Task: estimate the DFT-PBEsol result for NiAlAsSe [R3m].
Answer: average volume per atom 20.1 Å^3/atom